Calculated properties

We ran the study of a defect (r²SCAN, along one configuration coordinate) on a Cr(Al) center in monoclinic Y4Al2O9 in P21/c and found that its defect luminescence FWHM at 300 K is 0.81 eV and its total Huang-Rhys (HR) factor of the defect centre is 23.3.